Simulation summary

According to r2SCAN+U, monoclinic manganese dioxide (MnO2) [C2/m] has a formation energy from the elements of -1.82 eV/atom. When MnO2 (Braunstein) is measured, the formation enthalpy is -520 kJ/mol (298 K). According to r2SCAN+rVV10, CaHfN2 [R-3m] has a formation energy from the elements of -1.89 eV/atom. According to DFT-r2SCAN, rhombohedral NiCuCl3 [R-3c] has a formation energy from the elements of -0.81 eV/atom. According to DFT-r2SCAN, tetragonal Co2LaAs2 [I4/mmm] has a formation energy from the elements of -0.76 eV/atom.